Simulation summary

| Compound | Case | Method | Remark | Transition-state energy relative to the separated reactants [eV] | Activation energy Ea referenced to the adsorbed state [eV] | Transition-state energy difference between the inhibited and uninhibited surfaces (inhibited − uninhibited, each at its best site) [eV] |
|---|---|---|---|---|---|---|
| methylated a-SiO2 (SiOCH model) with 2.8 Si-CH3 and 1.4 OH per nm² | reaction O-H* + Ru(tmm)(CO)3 → O-Ru(CO)3(tmm·H)* (Ru(tmm)(CO)3 = tricarbonyl(trimethylenemethane)ruthenium) at a full inhibitor layer of butyl(dimethylamino)dimethylsilane (bound by SiMe2(nBu)(NMe2) + H* → SiC6H15* + C2H7N; 0.7 per nm²), surface cell area 1.45 nm² | r²SCAN+rVV10 | not checked against measurements; a higher saddle may lie on the way; an unconfirmed saddle; one patch of a glass that a learned potential made; the slab may have a lower form | 0.98 | 1.62 | 0.52 |